DFT results

r²SCAN run on amorphous InGaZnO4 (cooled at 270 K/ps), Zn atom (neighbours O at 1.94, 1.95, 2.05, 2.18 and 2.36 Å; nearest metal Zn at 2.74 Å; 4.52 Å from the defect) at interstitial H (charge 0; as H on metal; nearest metals Zn at 1.7 Å, Zn at 1.7 Å, Zn at 2.6 Å, Zn at 2.7 Å and Zn at 3.0 Å) (remark: a learned potential made the glass; the isotropic part lacks core polarization; this form is never the stable one in HSE06) finished: A_iso(⁶⁷Zn) = -12.6 MHz, smallest-magnitude ⁶⁷Zn A-tensor principal component = -8.3 MHz, zinc-67 principal hyperfine parameter A of intermediate magnitude = -12.3 MHz, ⁶⁷Zn hyperfine principal value (largest in magnitude) = -17.1 MHz
r²SCAN run on non-crystalline Ga-Zn oxide of metal composition Ga:Zn = 1:5, Zn atom (neighbours O at 1.93, 1.95, 1.97 and 2.07 Å; nearest metal Zn at 2.77 Å; 2.82 Å from the defect) at an O vacancy (charge +1; the missing O was bonded to 1 Ga and 2 Zn; nearest metals Zn at 1.7 Å, Zn at 1.8 Å, Ga at 2.5 Å, Zn at 2.7 Å and Zn at 2.8 Å) (remark: not checked against measurements; a learned potential made the glass; the isotropic part lacks core polarization; this form is never the stable one in HSE06) finished: A_iso(⁶⁷Zn) = -14.6 MHz, smallest-magnitude ⁶⁷Zn A-tensor principal component = -12.5 MHz, zinc-67 principal hyperfine parameter A of intermediate magnitude = -14.5 MHz, ⁶⁷Zn hyperfine principal value (largest in magnitude) = -16.9 MHz
r²SCAN run on amorphous multicomponent oxide with In, Ga and Zn cations in a mole ratio of 5:1:6, Zn atom (neighbours O at 1.90, 1.93 and 1.96 Å; nearest metal Zn at 2.97 Å; 1.92 Å from the defect) with the most spin in its sphere at an O vacancy (charge +1; the missing O was bonded to 4 Zn; nearest metals Zn at 1.8 Å, Zn at 1.8 Å, Zn at 1.9 Å, Zn at 2.1 Å and Ga at 3.4 Å) (remark: not checked against measurements; a learned potential made the glass; it may ionize in a larger cell; the isotropic part lacks core polarization; this form is never the stable one in HSE06) finished: A_iso(⁶⁷Zn) = 145 MHz, smallest-magnitude ⁶⁷Zn A-tensor principal component = 135 MHz, zinc-67 principal hyperfine parameter A of intermediate magnitude = 139 MHz, ⁶⁷Zn hyperfine principal value (largest in magnitude) = 160 MHz
LAK on r²SCAN geometries run on amorphous multicomponent oxide with In, Ga and Zn cations in a mole ratio of 4:1:1, Zn atom (neighbours O at 1.92, 1.93, 1.97 and 2.13 Å; nearest metal Zn at 3.09 Å; 2.26 Å from the defect) at interstitial H (charge 0; as H on metal; nearest metals Zn at 1.8 Å, Zn at 2.3 Å, Zn at 2.3 Å, Ga at 2.3 Å and Ga at 2.5 Å) (remark: a learned potential made the glass; the structure isn't a minimum in HSE06; the isotropic part lacks core polarization; this form is never the stable one in HSE06) finished: A_iso(⁶⁷Zn) = -13.4 MHz, smallest-magnitude ⁶⁷Zn A-tensor principal component = -12.1 MHz, zinc-67 principal hyperfine parameter A of intermediate magnitude = -13.7 MHz, ⁶⁷Zn hyperfine principal value (largest in magnitude) = -14.3 MHz
LAK on r²SCAN geometries run on amorphous multicomponent oxide with In, Ga and Zn cations in a mole ratio of 1:3:2, Zn atom (neighbours O at 1.87, 1.91 and 2.07 Å; nearest metal In at 2.93 Å; 2.19 Å from the defect) at an O vacancy (charge +1; the missing O was bonded to 2 In, 1 Ga and 1 Zn; nearest metals In at 2.1 Å, Zn at 2.2 Å, In at 2.4 Å, Ga at 3.0 Å and Zn at 3.1 Å) (remark: not checked against measurements; a learned potential made the glass; the isotropic part lacks core polarization; this form is never the stable one in HSE06) finished: A_iso(⁶⁷Zn) = 175 MHz, smallest-magnitude ⁶⁷Zn A-tensor principal component = 165 MHz, zinc-67 principal hyperfine parameter A of intermediate magnitude = 168 MHz, ⁶⁷Zn hyperfine principal value (largest in magnitude) = 192 MHz
LAK on r²SCAN geometries run on non-crystalline Ga-Zn oxide of metal composition Ga:Zn = 1:1, Zn atom (neighbours O at 1.88, 1.97 and 2.01 Å; nearest metal Zn at 2.81 Å; 1.7 Å from the defect) at an O vacancy (charge +1; the missing O was bonded to 1 Ga and 3 Zn; nearest metals Zn at 1.6 Å, Zn at 1.7 Å, Zn at 2.4 Å, Ga at 3.1 Å and Ga at 3.3 Å) (remark: not checked against measurements; a learned potential made the glass; the isotropic part lacks core polarization; this form is never the stable one in HSE06) finished: A_iso(⁶⁷Zn) = 274 MHz, smallest-magnitude ⁶⁷Zn A-tensor principal component = 261 MHz, zinc-67 principal hyperfine parameter A of intermediate magnitude = 264 MHz, ⁶⁷Zn hyperfine principal value (largest in magnitude) = 298 MHz
HSE06 on r²SCAN geometries run on amorphous multicomponent oxide with In, Ga and Zn cations in a mole ratio of 1:4:1, Zn atom (neighbours O at 1.92, 1.96 and 1.98 Å; H at 1.70 Å; nearest metal Ga at 2.88 Å; 1.7 Å from the defect) at an O vacancy holding one H (charge 0; as H on metal; the missing O was bonded to 1 In, 1 Ga and 1 Zn; nearest metals Ga at 1.7 Å, In at 1.8 Å, Zn at 2.1 Å, Ga at 3.5 Å and Zn at 3.6 Å) (remark: not checked against measurements; a learned potential made the glass; it may ionize in a larger cell; the isotropic part lacks core polarization; this form is never the stable one in HSE06) finished: A_iso(⁶⁷Zn) = 102 MHz, smallest-magnitude ⁶⁷Zn A-tensor principal component = 96.0 MHz, zinc-67 principal hyperfine parameter A of intermediate magnitude = 97.0 MHz, ⁶⁷Zn hyperfine principal value (largest in magnitude) = 114 MHz
r²SCAN run on amorphous multicomponent oxide with In, Ga and Zn cations in a mole ratio of 1:3:6, Zn atom (neighbours O at 1.94, 2.00 and 2.03 Å; nearest metal Zn at 2.84 Å; 1.81 Å from the defect) with the most spin in its sphere at an O vacancy (charge +1; the missing O was bonded to 4 Zn; nearest metals Zn at 1.8 Å, Zn at 2.1 Å, Zn at 2.7 Å, Zn at 2.8 Å and Ga at 3.5 Å) (remark: not checked against measurements; a learned potential made the glass; the isotropic part lacks core polarization; this form is never the stable one in HSE06) finished: A_iso(⁶⁷Zn) = 362 MHz, smallest-magnitude ⁶⁷Zn A-tensor principal component = 352 MHz, zinc-67 principal hyperfine parameter A of intermediate magnitude = 353 MHz, ⁶⁷Zn hyperfine principal value (largest in magnitude) = 382 MHz
LAK on r²SCAN geometries run on amorphous multicomponent oxide with In, Ga and Zn cations in a mole ratio of 2:1:3, Zn atom (neighbours O at 1.90, 2.01, 2.01 and 2.07 Å; nearest metal Zn at 2.96 Å; 4.96 Å from the defect) at an O vacancy (charge +1; the missing O was bonded to 2 In and 2 Zn; nearest metals Zn at 2.0 Å, In at 2.1 Å, In at 2.4 Å, Zn at 2.8 Å and In at 3.4 Å) (remark: not checked against measurements; a learned potential made the glass; it may ionize in a larger cell; the isotropic part lacks core polarization; this form is never the stable one in HSE06) finished: A_iso(⁶⁷Zn) = 22.4 MHz, smallest-magnitude ⁶⁷Zn A-tensor principal component = 21.6 MHz, zinc-67 principal hyperfine parameter A of intermediate magnitude = 21.7 MHz, ⁶⁷Zn hyperfine principal value (largest in magnitude) = 23.8 MHz
HSE06 on r²SCAN geometries run on amorphous multicomponent oxide with In, Ga and Zn cations in a mole ratio of 1:1:2, Zn atom (neighbours O at 1.89, 1.92 and 1.97 Å; nearest metal Zn at 2.69 Å; 2.05 Å from the defect) at an O vacancy holding one H (charge 0; as H on metal; the missing O was bonded to 2 In and 2 Zn; nearest metals In at 1.9 Å, Zn at 2.0 Å, Zn at 2.2 Å, In at 2.7 Å and Zn at 3.5 Å) (remark: not checked against measurements; a learned potential made the glass; the isotropic part lacks core polarization; this form is never the stable one in HSE06) finished: A_iso(⁶⁷Zn) = -7.3 MHz, smallest-magnitude ⁶⁷Zn A-tensor principal component = -1.1 MHz, zinc-67 principal hyperfine parameter A of intermediate magnitude = -9.0 MHz, ⁶⁷Zn hyperfine principal value (largest in magnitude) = -11.7 MHz
HSE06 on r²SCAN geometries run on non-crystalline Ga-Zn oxide of metal composition Ga:Zn = 2:1, Zn atom (neighbours O at 1.85, 1.89 and 1.91 Å; nearest metal Ga at 2.89 Å; 4.3 Å from the defect) at an O vacancy (charge +1; the missing O was bonded to 3 Ga; nearest metals Ga at 1.9 Å, Ga at 2.1 Å, Ga at 2.4 Å, Ga at 2.8 Å and Zn at 3.1 Å) (remark: not checked against measurements; a learned potential made the glass; the isotropic part lacks core polarization; this form is never the stable one in HSE06) finished: A_iso(⁶⁷Zn) = 16.3 MHz, smallest-magnitude ⁶⁷Zn A-tensor principal component = 15.7 MHz, zinc-67 principal hyperfine parameter A of intermediate magnitude = 16.1 MHz, ⁶⁷Zn hyperfine principal value (largest in magnitude) = 17.1 MHz
r²SCAN run on non-crystalline In-Zn oxide of metal composition In:Zn = 1:3, Zn atom (neighbours O at 1.95, 1.98, 2.01 and 2.34 Å; nearest metal Zn at 2.79 Å; 2.11 Å from the defect) at an O vacancy (charge +1; the missing O was bonded to 1 In and 3 Zn; nearest metals In at 1.9 Å, Zn at 2.0 Å, Zn at 2.1 Å, Zn at 2.3 Å and Zn at 3.4 Å) (remark: not checked against measurements; a learned potential made the glass; it may ionize in a larger cell; the isotropic part lacks core polarization; this form is never the stable one in HSE06) finished: A_iso(⁶⁷Zn) = 41.3 MHz, smallest-magnitude ⁶⁷Zn A-tensor principal component = 39.1 MHz, zinc-67 principal hyperfine parameter A of intermediate magnitude = 39.6 MHz, ⁶⁷Zn hyperfine principal value (largest in magnitude) = 45.1 MHz
HSE06 on r²SCAN geometries run on non-crystalline Ga-Zn oxide of metal composition Ga:Zn = 5:1, Zn atom (neighbours O at 1.86, 1.98, 2.03 and 2.08 Å; nearest metal Ga at 2.67 Å; 4.87 Å from the defect) at an O vacancy holding one H (charge 0; as H on metal; the missing O was bonded to 3 Ga; nearest metals Ga at 1.6 Å, Ga at 1.8 Å, Ga at 2.0 Å, Ga at 3.5 Å and Ga at 3.5 Å) (remark: not checked against measurements; a learned potential made the glass; the structure isn't a minimum in HSE06; the isotropic part lacks core polarization; this form is never the stable one in HSE06) finished: A_iso(⁶⁷Zn) = 12.7 MHz, smallest-magnitude ⁶⁷Zn A-tensor principal component = 11.9 MHz, zinc-67 principal hyperfine parameter A of intermediate magnitude = 12.2 MHz, ⁶⁷Zn hyperfine principal value (largest in magnitude) = 13.9 MHz
HSE06 on r²SCAN geometries run on non-crystalline In-Zn oxide of metal composition In:Zn = 1:2, Zn atom (neighbours O at 1.90, 1.91 and 2.06 Å; nearest metal Zn at 2.86 Å; 1.9 Å from the defect) at an O vacancy (charge +1; the missing O was bonded to 1 In and 2 Zn; nearest metals Zn at 1.9 Å, In at 2.0 Å, Zn at 2.9 Å, Zn at 3.3 Å and Zn at 3.4 Å) (remark: not checked against measurements; a learned potential made the glass; it may ionize in a larger cell; the isotropic part lacks core polarization; this form is never the stable one in HSE06) finished: A_iso(⁶⁷Zn) = 103 MHz, smallest-magnitude ⁶⁷Zn A-tensor principal component = 96.0 MHz, zinc-67 principal hyperfine parameter A of intermediate magnitude = 100 MHz, ⁶⁷Zn hyperfine principal value (largest in magnitude) = 114 MHz
r²SCAN run on non-crystalline Ga-Zn oxide of metal composition Ga:Zn = 1:2, Zn atom (neighbours O at 1.92, 1.95, 2.04 and 2.10 Å; nearest metal Zn at 2.86 Å; 4.84 Å from the defect) at an O vacancy (charge +1; the missing O was bonded to 1 Ga and 2 Zn; nearest metals Zn at 1.6 Å, Ga at 1.8 Å, Zn at 2.4 Å, Ga at 3.2 Å and Zn at 3.4 Å) (remark: not checked against measurements; a learned potential made the glass; the isotropic part lacks core polarization; this form is never the stable one in HSE06) finished: A_iso(⁶⁷Zn) = 4.2 MHz, smallest-magnitude ⁶⁷Zn A-tensor principal component = 3.1 MHz, zinc-67 principal hyperfine parameter A of intermediate magnitude = 3.8 MHz, ⁶⁷Zn hyperfine principal value (largest in magnitude) = 5.8 MHz
LAK on r²SCAN geometries run on amorphous In-Zn oxide (In:Zn = 1:5), Zn atom (neighbours O at 1.93, 1.93, 2.03 and 2.04 Å; nearest metal Zn at 2.82 Å; 4.08 Å from the defect) at an O vacancy holding two H (charge +1; as two H on metals; the missing O was bonded to 4 Zn; nearest metals Zn at 1.8 Å, Zn at 1.9 Å, Zn at 2.3 Å, Zn at 2.4 Å and Zn at 3.1 Å) (remark: a learned potential made the glass; the structure isn't a minimum in HSE06; the isotropic part lacks core polarization; this form is never the stable one in HSE06) finished: A_iso(⁶⁷Zn) = -6.8 MHz, smallest-magnitude ⁶⁷Zn A-tensor principal component = -2.2 MHz, zinc-67 principal hyperfine parameter A of intermediate magnitude = -8.6 MHz, ⁶⁷Zn hyperfine principal value (largest in magnitude) = -9.5 MHz
r²SCAN run on amorphous In-Ga-Zn oxide (In:Ga:Zn = 2:3:1), Zn atom (neighbours O at 1.88, 1.91, 2.09 and 2.18 Å; nearest metal Ga at 2.90 Å; 5.64 Å from the defect) at an O vacancy holding one H (charge 0; as H on metal; the missing O was bonded to 1 In and 2 Ga; nearest metals In at 2.0 Å, Zn at 2.2 Å, In at 3.1 Å, Ga at 3.2 Å and Ga at 3.2 Å) (remark: not checked against measurements; a learned potential made the glass; the isotropic part lacks core polarization; this form is never the stable one in HSE06) finished: A_iso(⁶⁷Zn) = 27.9 MHz, smallest-magnitude ⁶⁷Zn A-tensor principal component = 17.4 MHz, zinc-67 principal hyperfine parameter A of intermediate magnitude = 26.8 MHz, ⁶⁷Zn hyperfine principal value (largest in magnitude) = 39.5 MHz
HSE06 on r²SCAN geometries run on amorphous multicomponent oxide with In, Ga and Zn cations in a mole ratio of 3:1:1, Zn atom (neighbours O at 1.91, 1.94, 1.98 and 2.15 Å; H at 1.98 Å; nearest metal Zn at 2.82 Å; 1.98 Å from the defect) at an O vacancy holding two H (charge +1; as two H on metals; the missing O was bonded to 1 In and 3 Zn; nearest metals Zn at 2.0 Å, Zn at 2.1 Å, In at 2.2 Å, Zn at 2.8 Å and Zn at 3.3 Å) (remark: a learned potential made the glass; the structure isn't a minimum in HSE06; the isotropic part lacks core polarization; this form is never the stable one in HSE06) finished: A_iso(⁶⁷Zn) = -60.6 MHz, smallest-magnitude ⁶⁷Zn A-tensor principal component = -50.8 MHz, zinc-67 principal hyperfine parameter A of intermediate magnitude = -58.4 MHz, ⁶⁷Zn hyperfine principal value (largest in magnitude) = -72.5 MHz
HSE06 on r²SCAN geometries run on amorphous In-Zn oxide (In:Zn = 1:1), Zn atom (neighbours O at 1.93, 1.96, 2.05 and 2.06 Å; H at 1.87 Å; nearest metal Zn at 2.77 Å; 1.87 Å from the defect) at interstitial H (charge 0; as H on metal; nearest metals Zn at 1.6 Å, Zn at 1.9 Å, In at 2.4 Å, Zn at 3.1 Å and Zn at 3.2 Å) (remark: a learned potential made the glass; the structure isn't a minimum in HSE06; the isotropic part lacks core polarization; this form is never the stable one in HSE06) finished: A_iso(⁶⁷Zn) = -36.8 MHz, smallest-magnitude ⁶⁷Zn A-tensor principal component = -28.1 MHz, zinc-67 principal hyperfine parameter A of intermediate magnitude = -37.4 MHz, ⁶⁷Zn hyperfine principal value (largest in magnitude) = -44.8 MHz
r²SCAN run on amorphous In-Ga-Zn oxide (In:Ga:Zn = 2:2:1), Zn atom (neighbours O at 1.99, 2.02, 2.03 and 2.07 Å; H at 2.06 Å; nearest metal Zn at 2.92 Å; 2.06 Å from the defect) at interstitial H (charge 0; as H on metal; nearest metals Zn at 2.0 Å, Zn at 2.1 Å, Ga at 2.8 Å, Zn at 2.9 Å and Ga at 3.0 Å) (remark: a learned potential made the glass; the isotropic part lacks core polarization; this form is never the stable one in HSE06) finished: A_iso(⁶⁷Zn) = -20.4 MHz, smallest-magnitude ⁶⁷Zn A-tensor principal component = -12.4 MHz, zinc-67 principal hyperfine parameter A of intermediate magnitude = -22.3 MHz, ⁶⁷Zn hyperfine principal value (largest in magnitude) = -26.5 MHz
HSE06 on r²SCAN geometries run on amorphous multicomponent oxide with In, Ga and Zn cations in a mole ratio of 3:1:2, Zn atom (neighbours O at 1.98, 2.00, 2.01 and 2.06 Å; H at 1.84 Å; nearest metal In at 2.91 Å; 1.84 Å from the defect) at interstitial H (charge 0; as H on metal; nearest metals Zn at 1.8 Å, In at 2.3 Å, In at 2.8 Å, Zn at 3.0 Å and Ga at 3.1 Å) (remark: a learned potential made the glass; the structure isn't a minimum in HSE06; the isotropic part lacks core polarization; this form is never the stable one in HSE06) finished: A_iso(⁶⁷Zn) = -41.6 MHz, smallest-magnitude ⁶⁷Zn A-tensor principal component = -30.6 MHz, zinc-67 principal hyperfine parameter A of intermediate magnitude = -44.1 MHz, ⁶⁷Zn hyperfine principal value (largest in magnitude) = -50.2 MHz
r²SCAN run on amorphous In-Ga-Zn oxide (In:Ga:Zn = 1:1:4), Zn atom (neighbours O at 1.84, 1.98 and 2.02 Å; nearest metal Ga at 2.76 Å; 1.71 Å from the defect) at an O vacancy (charge +1; the missing O was bonded to 1 Ga and 3 Zn; nearest metals Ga at 1.7 Å, Zn at 1.7 Å, Zn at 2.2 Å, Zn at 2.6 Å and Zn at 2.9 Å) (remark: not checked against measurements; a learned potential made the glass; the isotropic part lacks core polarization; this form is never the stable one in HSE06) finished: A_iso(⁶⁷Zn) = 2.0 MHz, smallest-magnitude ⁶⁷Zn A-tensor principal component = -1.9 MHz, zinc-67 principal hyperfine parameter A of intermediate magnitude = -9.5 MHz, ⁶⁷Zn hyperfine principal value (largest in magnitude) = 17.4 MHz
r²SCAN run on amorphous multicomponent oxide with In, Ga and Zn cations in a mole ratio of 2:1:1, Zn atom (neighbours O at 1.93, 1.93, 1.94 and 2.05 Å; H at 1.69 Å; nearest metal Zn at 2.74 Å; 1.69 Å from the defect) at interstitial H (charge 0; as H on metal; nearest metals Zn at 1.7 Å, In at 2.1 Å, Zn at 2.6 Å, In at 2.8 Å and In at 3.0 Å) (remark: a learned potential made the glass; the structure isn't a minimum in HSE06; the isotropic part lacks core polarization; this form is never the stable one in HSE06) finished: A_iso(⁶⁷Zn) = -43.3 MHz, smallest-magnitude ⁶⁷Zn A-tensor principal component = -25.5 MHz, zinc-67 principal hyperfine parameter A of intermediate magnitude = -38.9 MHz, ⁶⁷Zn hyperfine principal value (largest in magnitude) = -65.3 MHz
r²SCAN run on amorphous In-Ga-Zn oxide (In:Ga:Zn = 2:1:2), Zn atom (neighbours O at 1.86, 1.90 and 1.97 Å; nearest metal Ga at 2.83 Å; 2.01 Å from the defect) at an O vacancy (charge +1; the missing O was bonded to 1 In, 1 Ga and 1 Zn; nearest metals Ga at 1.7 Å, Zn at 2.0 Å, In at 2.1 Å, In at 3.3 Å and Zn at 3.4 Å) (remark: not checked against measurements; a learned potential made the glass; the structure isn't a minimum in HSE06; the isotropic part lacks core polarization; this form is never the stable one in HSE06) finished: A_iso(⁶⁷Zn) = 13.3 MHz, smallest-magnitude ⁶⁷Zn A-tensor principal component = 3.1 MHz, zinc-67 principal hyperfine parameter A of intermediate magnitude = 10.1 MHz, ⁶⁷Zn hyperfine principal value (largest in magnitude) = 26.6 MHz